L12 Al3Sc, Co(Al) by RPBE (remark: not checked against measurements) -> lowest eigenvalue of the elastic dipole tensor (positive for lattice expansion) -4.1 eV, P2, elastic dipole tensor eigenvalue with P1 ≤ P2 ≤ P3 (positive for expansion) -2.8 eV, maximum eigenvalue of the elastic dipole tensor Pij (positive = expansive) -2.8 eV
clean Cu(111) surface, intact adsorbed acetylacetone (enol), at a coverage of 1.14/nm² by r²SCAN on r²SCAN+rVV10 geometries -> work function Φ of the adsorbate/substrate system 3.67 eV
Co substituting for Si at the coincidence interface of B20 CoSi(001) with Ti-terminated TiN(111), substituting on the most compressed Si site, one antisite atom per 1.15 nm², matched at 6:15 surface cells, rotated by 0°, TiN strained by 1.5% and -2.4% by DFT (r2SCAN) (remark: not checked against measurements; an idealized interface, with no sites tried inside the TiN; the host has moments that may be an artifact; the interface was relaxed in a higher electronic state) -> impurity segregation energy with respect to a substitutional lattice site in bulk CoSi (negative if bound) -0.06 eV
gaseous IrCp(C2Me2)(CO)⁻, doublet, rearranged, anion of: (2-butyne)(carbonyl)(cyclopentadienyl)iridium by ωB97X-D3(BJ) -> shortest Ir–C interatomic distance 1.853 Å
Al(111) with 5.4 Cl per nm² on its terrace, etch step *AlCl + *Cl → AlCl2(g) (the Al is an adatom, and takes Cl from the terrace), 1.10 nm² cell by r²SCAN+rVV10 (remark: the saddle may be that of another motion) -> r(Al-Cl) at the TS, bond formed 3.68 Å, Al-Cl interatomic distance at the saddle point, shorter of two bonds the reaction breaks 2.30 Å, Al-Cl interatomic distance at the saddle point, longer of two bonds the reaction breaks 2.67 Å, lower bound on the imaginary frequency of the transition state 30 cm-1
the gas-phase reaction AlBr3(SMe2) → AlBr3 + Me2S by PBE0-D3(BJ) (remark: this method missed its lab check) -> BDE at 298 K 128.1 kJ/mol, molar reaction entropy Δ_rS_m at 298 K and 1 bar 159 J/(mol K)
aqueous N2H4, singlet; ligand, in any protonation state: hydrazine by B3LYP-D4/C-PCM with no outer waters -> largest harmonic wavenumber 3555 cm-1
cluster of 4 Mn atoms on the bare AlN(10-10) surface, most stable structure located, not reacted with the substrate by r²SCAN+rVV10 (remark: this method missed its lab check; its magnetic state differs between methods; the flat form isn't level) -> average adatom–adatom binding energy per atom of the cluster, isolated-adatom reference (positive = attractive) 0.34 eV, energy required to detach a single atom from the cluster onto the bare surface as an isolated adatom 0.81 eV, per-atom atomisation energy of the adsorbed cluster into gas-phase atoms, leaving the clean slab 2.60 eV, binding energy relative to separate adsorbed clusters of 2 and 2 atoms (positive if bound) 0.29 eV